First-principles data

zinc-blende GaAs (F-43m), Se on As's site next to a vacancy of Ga, charge 0, spin 1, about Cs symmetry, nucleus: As with 3 Ga at 2.44 to 2.47 Å, 3.63 Å from the atom with the most spin by PBEsol on HSE06 geometries (remark: the ground state is unsure) => ⁷⁵As NQCC 25.3 MHz, Voronoi spin population of the atom 0.133 electrons